Calculated properties

ωB97M-V//ωB97X-D3(BJ) predicts that gaseous GeCl2(C2H4) (name: dichloro(ethylene)germanium) (remark: not checked against measurements) has a vertical ionization energy of 9.58 eV, an adiabatic ionization energy of 8.93 eV, a vertical electron affinity of 0.36 eV, an adiabatic electron affinity of 1.32 eV and an anion vertical detachment energy of 2.59 eV.
optB88-vdW//r²SCAN+rVV10 predicts that (diethylamino)trimethylsilane adsorbed on amorphous HfO₂ film surface with an areal OH density of 6.7/nm² (1.19 nm² surface unit cell) (remark: not checked against measurements; one patch of a glass that a learned potential made) has a molecular adsorption energy (negative if bound) of -1.20 eV.
r²SCAN+rVV10 on rev-vdW-DF2 geometries predicts that an ordered monolayer of the thiol C11H24OS (R-SH → RS* + H*, R = 11-hydroxyundecyl, H* on a surface anion) on bare α-Al₂O₃(0001) slab (5.11 × 10¹⁴ molecules/cm², 1 per cell) (remark: this kind of calculation missed its lab check; such changes were mostly too negative) has a change in work function on coating (the step in the vacuum level, with no band bending) of 1.01 eV.
PBEsol predicts that TiN(001)/a-Al₂O₃/TiN(001) stack with an interstitial O (separation of 1.9 Å from the electrode's top atomic plane facing interface 1, areal concentration 8.6×10¹³ cm⁻²) (remark: one site in one model; the defect moves or rebonds away from this site; includes a wider rearrangement of the stack; not checked against measurements) has a formation energy at the electrode's Fermi level (against O2 molecules) of -4.77 eV.
r²SCAN+rVV10 on rev-vdW-DF2 geometries gives an ordered monolayer of the alkyne C12H5F17 (Si-H* + R-C≡CH → Si-CH=CHR*, R = 1H,1H,2H,2H-perfluorodecyl) on Si(100)-(2×1), with one H on each dimer atom (2.26 molecules per nm², 2 per cell) (remark: not checked against measurements) a reaction energy per molecule (from the uncoated surface and the gas, negative if favourable) of -2.89 eV.
ωB97M-V//ωB97X-D3(BJ) gives gaseous Rh(SiH3)(CO)3 (name: tricarbonyl(silyl)rhodium) a ground-state spin multiplicity of 1.
ωB97X-D3(BJ) gives gaseous Sb(SiH3)3 (name: tris(silyl)antimony) a Sb-Si distance (center to ligand) of 2.527 Å and a Si-Sb-Si angle of 88 degrees.
r²SCAN+rVV10 gives the reaction Hf(OiPr)4 → Hf(OiPr)3* + OiPr* (Hf(OiPr)4 = tetraisopropoxohafnium) at a full inhibitor layer of butanethiol (bound by BuSH → C4H9S* + ½ H2; 5.7 per nm²) on Ru(0001) (clean surface) (1.57 nm² surface unit cell) (remark: not checked against measurements; a surface atom is drawn up, over an unknown barrier; from a constrained structure, not a true saddle; its electronic state is in doubt) a transition-state energy (relative to the separated reactants) of 7.29 eV, an activation barrier (from the adsorbed state) of 8.14 eV and a shift of the transition-state energy by the inhibitor (inhibited less uninhibited surface, each at its best site) of 10.20 eV.
r²SCAN+rVV10 predicts that a substitutional nitrogen pair on neighboring S sites in opposite sublayers of substrate-free monolayer MoS₂ (2H phase) (remark: not checked against measurements) has a formation energy when neutral (from N2 gas and α-S) of 3.44 eV.
ωB97M-V//ωB97X-D3(BJ) predicts that the gas-phase dissociation GeHMe → GeH + CH3 (remark: not checked against measurements) has a bond dissociation energy at 0 K of 2.69 eV.
ωB97M-V/SMD//B3LYP-D4 gives the intermediate in the aqueous cleavage of the Si-N bond of Si(OH)3-NHSiH3 (a cluster model of silicon nitride) by acetic acid (3 further explicit waters, etchant at 1 mol/L, associative path; at this point: adduct) a Si-N Wiberg bond order (bond to the leaving group) of 0.41, an intrinsic atomic orbital charge on the central Si of 1.84 e and an intrinsic atomic orbital charge on the leaving N of -0.94 e.
r2SCAN predicts that the V(O)–V(Sn) complex in cassiterite (SnO₂) (charge -2, atom: O with 2 Sn at 1.92 to 1.94 Å, 2.2 Å from the defect) has a Bader charge of O (ground state) of -1.24 e and a change in the Bader charge of O (from the perfect crystal) of 0.05 e.
r²SCAN+rVV10 predicts that B2H6 adsorbed on hydroxylated hexagonal La2O3(0001), with 10.0 OH per nm² (coverage 0.83 per nm², intact) (remark: not checked against measurements; one of several forms of this termination; the surface is metastable, as it has a lower form; at best metastable, as a reacted form is lower in r2SCAN+rVV10) has an adsorption energy (negative if bound) of -0.39 eV.
r²SCAN+rVV10 predicts that perovskite SrTiO3 with 3 Ca for Sr in 8 formula units (one quasi-random cell, stress-free, space group Pm, pseudocubic axes a ≤ b ≤ c) (remark: not checked against measurements) has a lattice constant a of 3.858 Å, a lattice constant b of 3.875 Å, a lattice constant c of 3.877 Å and a volume per formula unit of 57.95 Å³.
ωB97M-V//r²SCAN+rVV10 predicts that the reaction O-H* + Mo(NtBu)2(NMe2)2 → O-Mo(NtBu)2(NMe2)* + HNMe2 (Mo(NtBu)2(NMe2)2 = bis(tert-butylimido)bis(dimethylamido)molybdenum) at a full inhibitor layer of acetic acid (bound by AcOH + OH* → C2H3O2* + H2O; 3.4 per nm²) on amorphous SiO₂ film surface with an areal OH density of 4.1/nm² (1.45 nm² surface unit cell) (remark: not checked against measurements; one patch of a glass that a learned potential made; the slab has a lower form) has a reaction energy (from the separated reactants to the adsorbed products) of -0.55 eV.
LAK on r²SCAN geometries gives a Zn atom (bonded to 5 O; 3.09 Å from the defect) at interstitial H (charge -1; as a hydroxyl; nearest metals Ga at 2.6 Å, Ga at 2.6 Å, Zn at 3.1 Å, Zn at 3.1 Å and Zn at 3.2 Å) in a-InGaZnO₄ model prepared by cooling at 3 K/ps (remark: such values missed their lab check; a learned potential made the glass; metals trap two of the electrons, and in HSE06 such forms are almost never as stable as charge +1; includes a lasting rearrangement of the glass) a quadrupole coupling C_Q of ⁶⁷Zn of 28.9 MHz.
PBE0-D3(BJ)//ωB97X-D3(BJ) gives the gas-phase dissociative electron attachment e⁻ + Si(iPr)4 → Si(iPr)3⁻ + iPr (remark: not checked against measurements) a thermochemical threshold energy at 0 K of 2.36 eV.
RPBE//rev-vdW-DF2 predicts that the reaction CH2C(O)CC(C)O* → CHC(O)CC(C)O* + H* on Mo(321) (remark: not checked against measurements) has a reaction energy (each species adsorbed separately) of -0.62 eV.
r2SCAN gives Mn(Ti) in C54 TiSi₂ (remark: not checked against measurements) a relaxation volume of -5.7 Å³, a local moment on the solute of 2.3 μB, a change in the total moment from the defect of 1.3 μB, a slope of the formation energy with tensile biaxial strain in the (001) plane of 88 meV/% and a slope of the formation energy with tensile strain under uniaxial stress along [100] of 50 meV/%.
scalar-relativistic LDA predicts that an isolated pair of neutral Si and Ni atoms (lowest electronic state found, relative to the separate atoms) (remark: not checked against measurements) has an interaction energy (0.5 Å apart) of 761.4 eV, an interaction energy (0.6 Å apart) of 438.1 eV, an interaction energy (0.7 Å apart) of 258.1 eV, an interaction energy (0.8 Å apart) of 147.0 eV, an interaction energy (0.9 Å apart) of 83.80 eV and an interaction energy (1 Å apart) of 48.65 eV.
PBEsol ΔSCF on r²SCAN+rVV10 geometries gives a surface Ir atom (bonded to 9 Ir, and to Cl of the adsorbate; level with the adsorbate-free surface's top heavy atom; one of 3 alike) beside the adsorbed product of the step HfCl4 → HfCl3* + Cl* on bare Ir(111) slab (0.98 nm⁻² coverage) (remark: its lab check passed, but had no case like this; the product may have lower forms) a core-level Ir 4f7/2 binding energy (from the Fermi level, calibrated to one measured line) of 60.44 eV and a core-level Ir 4f7/2 binding-energy shift (relative to the substrate's own line) of -0.37 eV.
ωB97M-V/SMD//B3LYP-D4 with 12 explicit outer waters and a learned potential's vibrations predicts that the aqueous conversion of [Zn(HCO3)(OH)(H2O)4] (octahedral, singlet, ligand bound by 1 O, protonated at O) to [Zn(HCO3)(OH)(H2O)3] (trigonal bipyramidal, singlet, ligand bound by 1 O, protonated at O) (balanced by liquid water; ligand, in any protonation state: carbonate) (remark: not checked against measurements; unsure by about 10 kJ/mol) has a standard Gibbs energy change at 25 °C of 1.0 kJ/mol.
DD-r²SCAN + one-dimensional multiphonon theory with HSE06 coupling gives Cd(Si) in β-Si₃N₄ (M_tot = 1 μ_B at q = -1, M_tot = 0 μ_B at q = -2) (remark: from an extrapolated curve; such values missed their lab check badly, and real capture can be far faster) a direct multiphonon capture cross-section at 300 K (hole capture at charge -2) of 2e-16 cm².
r²SCAN+rVV10 gives the reaction MoCl5 → MoCl4* + Cl* at a full inhibitor layer of acetic acid (bound by AcOH → C2H3O2* + ½ H2; 7.4 per nm²) on W(110) (clean surface) (1.48 nm² surface unit cell) (remark: not checked against measurements; from a constrained structure, not a true saddle; the adsorbed precursor is ionized, so this holds only at about one per cell; the inhibitors move aside, over an unknown barrier) an activation barrier (from the adsorbed state) of 3.85 eV.